Calculated properties

According to PBEsol on r2SCAN+rVV10 geometries, a (111)-cut slab of cubic ZrO2 (P-43m) with 5 cationic layers and vacuum on both sides (NH-for-O exchange at a coverage of 2 per 45 Å² on each surface) (remark: not checked against measurements; the film left that phase as it relaxed, and what it became depends on the search) has an excess energy per surface area (mean of both faces, relative to the crystal and free NH3 and H2O at 0 K) of 1.785 J/m² and an energy relative to the bulk monoclinic (P21/c) phase and free NH3 and H2O at 0 K of 602.8 meV per cation.
According to r2SCAN on r2SCAN+rVV10 geometries, an isolated slab with 6 metal-atom layers built from bulk P42/nmc Hf0.5Zr0.5O2 in the (112) orientation (3.6 x 3.6 x 5.2 Å reference cell for hkl, interleaved Hf and Zr planes, uncovered surfaces) (remark: not checked against measurements; the film left that phase as it relaxed, and what it became depends on the search) has an excess energy per surface area (mean of both faces, relative to the crystal) of 1.558 J/m², an energy relative to the bulk monoclinic (P21/c) phase of 708.6 meV per cation and a magnitude of the difference between its faces' vacuum levels of 0.00 eV.
According to LDA on r2SCAN+rVV10 geometries, an isolated slab with 4 metal-atom layers built from bulk P42/nmc HfO2 in the (001) orientation (indices w.r.t. 3.6×3.6×5.2 Å cell, O swapped for 2 F on both sides, 2× per side per 25 Å²) (remark: not checked against measurements; the film left that phase as it relaxed, and what it became depends on the search) has an excess energy per surface area (mean of both faces, relative to the crystal and free HF and H2O at 0 K) of -1.425 J/m², an energy relative to the bulk monoclinic (P21/c) phase and free HF and H2O at 0 K of -450.7 meV per cation, an energy change from the bare film (per O replaced by 2 F, taking up HF and giving off H2O, negative if favorable) of -2.502 eV and a magnitude of the difference between its faces' vacuum levels of 0.01 eV.